Simulation summary

r2SCAN+rVV10 predicts that orthorhombic PrOs2 (space group Ama2, No. 40) has an enthalpy of formation of -0.07 eV per atom. r2SCAN+rVV10 predicts that rhombohedral Co2Ni5Ga4Sb4 (space group R-3m, No. 166) has a magnetic moment per atom of 0.00 μ_B/atom. r²SCAN gives a dilute O solute in trigonal Y2HfN3 (space group P-3m1, No. 164) a heat of solution of oxygen on the nitrogen sublattice of -6.35 eV, an enthalpy of solution of O substituting for N at the solubility limit of 0.24 eV and a volume change per O atom substituting for N of -1.7 Å³. Measurements on Na2MoO4 (Fd-3m) find a density of 3.5 g/cm³. r2SCAN+rVV10 gives Na2MoO4 (space group Pnma) a mass per unit volume of 3.28 g/cm3 and a cohesive energy of the solid of 5.03 eV per atom. r²SCAN gives AgCo2O4 (space group Fd-3m) an incompressibility of 202 GPa. r²SCAN predicts that the rhombohedral ScTi2N2 (01-15) surface (space group R-3m, No. 166) has a surface energy γ of 1.64 J/m². r²SCAN gives tetragonal Y10HfN12 (space group I4mm, No. 107) a cell volume per atom of 14.6 Å3/atom. r2SCAN+rVV10 gives orthorhombic Ba3AgAu (space group Pnma, No. 62) (remark: with most of the surface rearranged) an elongation of the equilibrium morphology of 1.1, a Wulff shape flatness of 1.04, a surface area fraction of the dominant form on the equilibrium crystal shape of 31 %, a weighted surface energy γ̄ (Wulff shape) of 0.48 J/m², a formation energy of a 5 nm nanoparticle of -0.233 eV per atom and a sphericity of the Wulff shape of 0.96. r2SCAN+U predicts that orthorhombic Sr2Mn2O5 (space group Pbam, No. 55) has a calculated smallest valence-to-conduction band separation at the same k-point of 1.97 eV. r²SCAN predicts that the trigonal Au2AlO2 (10-10) surface (space group P-3m1, No. 164) has a work function Φ of 5.91 eV. r²SCAN gives cubic Ni7Pt24Bi (space group Pm-3m, No. 221) a cell volume per atom of 14.8 Å3/atom. r²SCAN gives orthorhombic Bi12MnO20 (space group I222, No. 23) an enthalpy of formation of -1.33 eV per atom. HSE06 predicts that thortveitite-type magnesium pyroarsenate has a calculated energy gap of 5.52 eV. r2SCAN, averaged at 300 K, over all directions predicts that monoclinic SrCa2O3 (space group C2/m, No. 12) has a direction-averaged hole mass of 1.44 m0. r²SCAN gives trigonal Ta4Au2C3 (space group P-3m1, No. 164) a mass per unit volume of 15.76 g/cm3, an energy relative to competing phases of 1 meV per atom, a cohesive energy of the solid of 7.39 eV per atom and a density of states at the Fermi energy of 0.24 per eV per atom. Measurements on NiWO4 (P2/c) find a formation enthalpy of -1128 kJ/mol (298 K). HSE06 gives NiWO4 (space group P2/c) an enthalpy of formation of -1.96 eV per atom.